eta2-AlCu, r2SCAN-optimized geometry with lattice parameters b < c < a / r2SCAN + Boltzmann transport with a constant mean free path (remark: this method missed its lab check) / apparent carrier density 1/(e·abs(⟨RH⟩)) at 295 K 4.66 ×10²² cm⁻³ / Hall mobility per nm of mean free path at 295 K 1.09 cm²/Vs
gas-phase reaction Mn(dmp)2 → Mn(dmp) + dmp, dmp: 3-dimethylaminopropyl / ωB97M-V//PBE0-D3(BJ) (remark: not checked against measurements) / BDE at 298 K 322.7 kJ/mol / Gibbs free energy of reaction at 298 K and 1 bar 256 kJ/mol / Gibbs free energy of reaction at 500 K and 1 bar 209 kJ/mol / Gibbs free energy of reaction at 700 K and 1 bar 162 kJ/mol
gas-phase reaction Ni(CH2CHCH2)Cp → Ni + cyclo[CH(CH2CHCH2)CHCHCHCH] / optB88-vdW//PBE0-D3(BJ) (remark: the same calculation in ωB97M-V missed its lab check on main-group barriers; the saddle lies below the separated products; the products need a change of spin) / single-step activation enthalpy at 298 K 167.3 kJ/mol
VC (Fm-3m), H trapped at a vacancy of C, H next to 6 V, including the vacancy's formation, H taken from H2 gas, removed C referred to the pure element / r2SCAN+rVV10 on rescaled r2SCAN geometries (remark: not checked against measurements; run without spin, though r2SCAN would give the crystal moments) / heat of solution without zero-point correction -0.63 eV / dissolution energy with r2SCAN zero-point correction -0.63 eV